Computed values

compound & system & functional & remark & result \\
\hline
β-Si3N4(10-10) with 4.5 NH2 and 4.5 NH per nm² & band of the antisymmetric N-H stretch of hydrogen-bonded NH2 bonded to Si (6 modes per cell) at the reacting site before the step N-H* + HfCl4 → N-HfCl3* + HCl, 1.3 nm² cell & DFT-PBEsol & - & average interatomic distance in the bonds that stretch 1.027 angstrom \\
(101)-oriented alpha-cristobalite SiO$_{2}$ with 4.9 Q3 Si-OH surface sites per nm² & band of the Si-O stretch of OH bonded to Si (mixed with the bend of OH bonded to Si; motion of the slab's own bonds; 6 modes per cell) at the reacting site before the step O-H* + Mo(NMe2)4 → O-Mo(NMe2)3* + HNMe2, 1.6 nm² cell & r²SCAN+rVV10 & - & average interatomic distance in the bonds that stretch 1.630 angstrom; longitudinal interatomic force constant (Cartesian IFC) of the bond 26.3 eV/Å²; assigned motion's contribution to the vibrational band 54 % \\
adsorbate-free Mo(110) & band of the symmetric Mo-C stretch of CH3 bonded to three Mo (mixed with the rock of CH3 bonded to three Mo; one mode per cell) at the reacting site after the step GaMe3 → GaMe2* + Me*, 1.1 nm² cell & r²SCAN+rVV10 & the product may have lower forms & average interatomic distance in the bonds that stretch 2.360 angstrom; longitudinal interatomic force constant (Cartesian IFC) of the bond 3.4 eV/Å²; assigned motion's contribution to the vibrational band 77 % \\
adsorbate-free W(110) & band of the symmetric W-O stretch of O bonded to Mo and three W (one mode per cell) at the reacting site after the step MoO2Cl* → MoO2* + Cl* (earlier: MoO2Cl2 dissociates at its bond to Cl), 1.1 nm² cell & r²SCAN+rVV10 & other bonds also changed, which the equation doesn't show; the product may have lower forms & average interatomic distance in the bonds that stretch 2.149 angstrom; longitudinal interatomic force constant (Cartesian IFC) of the bond 6.5 eV/Å² \\
amorphous InGaZnO4 with 6.9 OH per nm² & band of the Zr-Cl stretch of Cl bonded to Zr (one mode per cell) at the reacting site before the step O-ZrCl3* + H2O → O-ZrCl2(OH)* + HCl (earlier: ZrCl4 binds at O-H and loses Cl as HCl), 1.2 nm² cell & rev-vdW-DF2 & one small patch, and a learned potential made the glass; other bonds also changed, which the equation doesn't show & average interatomic distance in the bonds that stretch 2.352 angstrom \\
hydroxylated m-HfO$_{2}$(001) with 7.6 bridging OH/nm² & band of the Hf-Cl stretch of Cl bonded to Hf (the lower in wavenumber of 2 such; one mode per cell) at the reacting site before the step O-H* + O-HfCl3* → (O)2HfCl2* + HCl (earlier: HfCl4 binds at O-H and loses Cl as HCl; one surface proton had also moved), 1.1 nm² cell & rev-vdW-DF2 & - & average interatomic distance in the bonds that stretch 2.422 angstrom \\
adsorbate-free Cu(110) & band of the Mo-Cl stretch of Cl bonded to Cu and Mo (one mode per cell) at the reacting site after the step MoO2Cl2 → MoO2Cl* + Cl*, 1.1 nm² cell & DFT-PBEsol & the product may have lower forms & average interatomic distance in the bonds that stretch 2.340 angstrom \\
adsorbate-free Ru(0001) & band of the C-C stretch of CH3 bonded to C (mixed with the symmetric N-C stretch of CH bonded to two C and N; Ru-N stretch of N bonded to two C and Ru; the 4th highest in wavenumber of 4 such; one mode per cell) at the reacting site after the step SiH3(NiPr2) → SiH3* + NiPr2*, 1.0 nm² cell & r²SCAN+rVV10 & the product may have lower forms & average interatomic distance in the bonds that stretch 1.530 angstrom; longitudinal interatomic force constant (Cartesian IFC) of the bond 16.1 eV/Å²; assigned motion's contribution to the vibrational band 43 % \\
hydroxyl-terminated α-Al$_{2}$O$_{3}$(0001) (15.3 μ-OH/nm²) & band of the O-H stretch of weakly hydrogen-bonded OH bonded to two Al (one mode per cell) at the reacting site after the step O-SiMe3* + TiCl4 → O-TiCl3* + SiMe3Cl (earlier: SiMe3(NMe2) binds at O-H and loses NMe2 as HNMe2), 1.4 nm² cell & DFT-PBEsol & the product may have lower forms & average interatomic distance in the bonds that stretch 0.986 angstrom \\
hydroxylated hexagonal La$_{2}$O$_{3}$(0001) with 10.0 × 10¹⁴ OH per cm² & band of the O-H stretch of OH bonded to two La (one mode per cell) at the reacting site after the step O-H* + HfCl4 → O-HfCl3* + HCl, 1.2 nm² cell & DFT-PBEsol & one of several forms of this termination; the product may have lower forms & average interatomic distance in the bonds that stretch 0.971 angstrom \\
a-Si$_{2}$N$_{2}$O with NH$_{2}$, OH and NH surface densities of 1.7, 3.4 and 3.4 nm⁻² & band of the antisymmetric Si-N stretch of NH bonded to two Si (mixed with the Si-N stretch of NH2 bonded to Si; 3 modes per cell), 1.2 nm² cell & r²SCAN+rVV10 & one small patch, and a learned potential made the glass & average interatomic distance in the bonds that stretch 1.716 angstrom; longitudinal interatomic force constant (Cartesian IFC) of the bond 19.7 eV/Å²; assigned motion's contribution to the vibrational band 41 % \\
AlN(10-10), with one NH2 on each top Al and one H on each top N & band of the N-C stretch of CH3 bonded to N (mixed with the C-C stretch of CH3 bonded to C; the 3rd highest in wavenumber of 3 such; 2 modes per cell) at the reacting site after the step N-H* + Hf(NEtMe)4 → N-Hf(NEtMe)3* + HNEtMe, 0.9 nm² cell & r²SCAN+rVV10 & the product may have lower forms & average interatomic distance in the bonds that stretch 1.459 angstrom \\
Ge(100)-(2×1):H with one H bonded to each Ge of every dimer & band of the Ge-N stretch of N bonded to two C and Ge (mixed with the motion of the slab's own bonds; the lower in wavenumber of 2 such; one mode per cell) at the reacting site after the step Ge-H* + Hf(NEtMe)4 → Ge-NEtMe* + HfH(NEtMe)3, 1.3 nm² cell & r²SCAN+rVV10 & the product may have lower forms & average interatomic distance in the bonds that stretch 1.860 angstrom; longitudinal interatomic force constant (Cartesian IFC) of the bond 14.8 eV/Å²; assigned motion's contribution to the vibrational band 38 % \\
otherwise H-passivated (110) surface of Si & band of the Ge-Si stretch of SiH3 bonded to Ge (one mode per cell) at the reacting site before the step SiH3* → SiH* + H2(g) (at two bonded surface atoms (Ge-SiH3 and Ge-H)), 1.3 nm² cell & rev-vdW-DF2 & - & average interatomic distance in the bonds that stretch 2.406 angstrom \\
adsorbate-free Al(111) & band of the symmetric Si-C stretch of CH3 bonded to Si (one mode per cell) at the reacting site after the step SiMe3(NMe2) → SiMe3* + NMe2*, 1.1 nm² cell & r²SCAN+rVV10 & the product may have lower forms & average interatomic distance in the bonds that stretch 1.884 angstrom; longitudinal interatomic force constant (Cartesian IFC) of the bond 13.3 eV/Å² \\
bare (110) surface of InP & band of the antisymmetric C-H stretch of CH3 bonded to N (the higher in wavenumber of 2 such; 2 modes per cell) at the reacting site after the step SiMe3(NMe2) → SiMe3* + NMe2*, 1.5 nm² cell & DFT-PBEsol & the product may have lower forms & average interatomic distance in the bonds that stretch 1.107 angstrom \\